Crystal	Case	Functional	Remark	Result
Ga replacing Al near the interface of an amorphous Al2O3 layer on amorphous In3GaZn2O8	0.3 Å into the amorphous In3GaZn2O8 from interface 1, at a site bonded to 5 O, Fermi level at the VBM of amorphous In3GaZn2O8, against α-Ga and fcc Al	HSE06	one site in one model; a hybrid's energy for a metal is a doubtful reference; not checked against measurements	E_form(q = 0) 2.87 eV
clean Mo(110) surface after addition of 7.2 Br/nm²	recoil ejection of MoBr2 from the surface, 9.642 eV outward recoil normal to the surface applied to all of MoBr2 including shared ligands, one trajectory, 10 Mo-Mo and 4 Br-Mo bonds to the surface, Mo 2.08 Å below the highest atom, A = 0.84 nm², T = 0 K	r2SCAN molecular dynamics	-	largest displacement of any substrate atom when the MoBr2 fragment breaks free of the surface 0.65 angstrom